Q: What does HSE06@PBE give for AlGa7N8 (P3m1)?
A: The calculated bandgap is 3.22 eV.